Measurements on MgTiO3 (R-3) find a static permittivity of 17 (ceramic, at 1 MHz).
Task: estimate the DFT (PBE) result for geikielite (MgTiO$_{3}$) [R-3].
Answer: static dielectric constant 20.2

When In2Te3 (α, F-43m) is measured, the static permittivity is 16.
Q: What does HSE06+D3 give for In2Te3 [Imm2]?
A: The static dielectric constant is 12.6.

In experiments on CeO2 (Fm-3m), the static permittivity is 21.2 (293 K, at 0.5 to 1.5 MHz).
Q: What does RPBE give for ceria (CeO2) [Fm-3m]?
A: The static dielectric constant is 35.1.

In the lab, ZnS (F-43m) shows a static permittivity of 8.3 (β).
Task: estimate the HSEsol result for zinc-blende ZnS [F-43m].
Answer: static dielectric constant 8.1